ScMoCr4 (space group F-43m) was studied in DFT (r2SCAN), where its absorptive part of the interband relative permittivity at 3 eV equals 26 and its absorptive part of the interband relative permittivity at 5 eV equals 11.